Calculated properties

Compound	Space group	Case	Functional	Remark	Result
gallium monoarsenide	-	S-for-As substitution complexed with interstitial H, charge 0, C3v symmetry, local vibrational mode: the highest of 4, mainly a stretch of Ga-H	r2SCAN	-	isotope shift of the harmonic wavenumber (D in place of the defect's H) -499.3 cm-1; harmonic H/D wavenumber ratio (D in place of the defect's H) 1.407
wurtzite GaN	P63mc	Fe on Ga's site next to Li on Ga's site, charge -2, Cs symmetry, local vibrational mode: the 7th highest of 9, in a phonon gap	r2SCAN	its lab check passed, but had no case like this	isotope shift of the harmonic wavenumber (⁶Li in place of ⁷Li at the defect's Li) 8.5 cm-1
zinc-blende InP	F-43m	Si on In's site, charge +1, Td symmetry, local vibrational mode: the 2nd highest of 2 found about its light atoms, 3-fold degenerate, in a phonon gap	r2SCAN	its lab check passed, but had no case like this; further local modes may be missing	isotope shift of the harmonic wavenumber (³⁰Si in place of ²⁸Si at the defect's Si) -2.0 cm-1
hexagonal lanthanum sesquioxide	P-3m1, No. 164	Al-for-La substitution complexed with a Si-for-La substitution, charge -1, C1 symmetry, local vibrational mode: the 3rd highest of 7, mainly a stretch of O-Si	r2SCAN	its lab check passed, but had no case like this; the structure may be metastable in r2SCAN	isotope shift of the harmonic wavenumber (³⁰Si in place of ²⁸Si at the defect's Si) -6.5 cm-1; isotope shift of the harmonic wavenumber (¹⁸O in place of ¹⁶O at an O 1.72 Å from the defect's Si) -21.1 cm-1
gallium monophosphide	-	N-for-P substitution complexed with an O-for-P substitution, charge -1, C1 symmetry, local vibrational mode: the highest of 5	r2SCAN	the cell may be too small	isotope shift of the harmonic wavenumber (¹⁸O in place of ¹⁶O at the defect's O) -0.7 cm-1; isotope shift of the harmonic wavenumber (¹⁵N in place of ¹⁴N at the defect's N) -18.2 cm-1
tetragonal tin(II) oxide	-	N-for-O substitution complexed with interstitial H, charge 0, C1 but nearly Cs symmetry, local vibrational mode: the 3rd highest of 4, a bend or wag of H across its bond to N	r2SCAN	-	isotope shift of the harmonic wavenumber (D in place of the defect's H) -64.3 cm-1; harmonic H/D wavenumber ratio (D in place of the defect's H) 1.110; isotope shift of the harmonic wavenumber (¹⁵N in place of ¹⁴N at the defect's N) -9.2 cm-1
wurtzite beryllium monoxide	-	B-for-Be substitution, charge -3, C1 symmetry, local vibrational mode: the only one, mainly a stretch of O-B	r2SCAN	its lab check passed, but had no case like this	isotope shift of the harmonic wavenumber (¹⁰B in place of ¹¹B at the defect's B) 37.8 cm-1; isotope shift of the harmonic wavenumber (¹⁸O in place of ¹⁶O at an O 1.37 Å from the defect's B) -25.1 cm-1
tungstenite (tungsten(IV) sulfide)	P6_3/mmc, No. 194	N-for-S substitution complexed with a N-for-S substitution, 2H polytype, at the measured lattice, charge 0, Cs symmetry, local vibrational mode: the highest of 8, shared by the defect's N and N	r2SCAN	-	isotope shift of the harmonic wavenumber (¹⁵N in place of ¹⁴N at both of the defect's N) -19.5 cm-1
4H-SiC	P63mc	S on C's site next to Si on C's site, 4H polytype, charge +2, C1 symmetry, local vibrational mode: the 3rd highest of 3, mainly a stretch of Si-Si, in a phonon gap	r2SCAN	its lab check passed, but had no case like this	isotope shift of the harmonic wavenumber (³⁰Si in place of ²⁸Si at the defect's Si) -6.6 cm-1; isotope shift of the harmonic wavenumber (³⁰Si in place of ²⁸Si at a Si 2.15 Å from the defect's Si) -5.7 cm-1
bixbyite diindium trioxide	-	Mg-for-In substitution complexed with a N-for-O substitution, charge +1, C1 symmetry, local vibrational mode: the highest of 2, mainly a stretch of O-N	r2SCAN	its lab check passed, but had no case like this	isotope shift of the harmonic wavenumber (¹⁵N in place of ¹⁴N at the defect's N) -18.8 cm-1; isotope shift of the harmonic wavenumber (¹⁸O in place of ¹⁶O at an O 1.38 Å from the defect's N) -24.8 cm-1
cubic zinc monosulfide	-	S vacancy complexed with interstitial H, charge +1, C2v symmetry, local vibrational mode: the highest of 3, an asymmetric Zn-H-Zn stretch	r2SCAN	rough, as the stretch pulls hard on its neighbours	isotope shift of the harmonic wavenumber (D in place of the defect's H) -335.1 cm-1; harmonic H/D wavenumber ratio (D in place of the defect's H) 1.410
zircon-type hafnium(IV) silicate	-	N-for-O substitution complexed with a Si antisite on the Hf site, charge 0, Cs symmetry, local vibrational mode: the 3rd highest of 3, mostly of atoms other than the defect's Si and N, in a phonon gap	r2SCAN	its lab check passed, but had no case like this; may depend on the cell's size and k-points; may lie within the host's longitudinal optical band	isotope shift of the harmonic wavenumber (³⁰Si in place of ²⁸Si at the defect's Si) -1.1 cm-1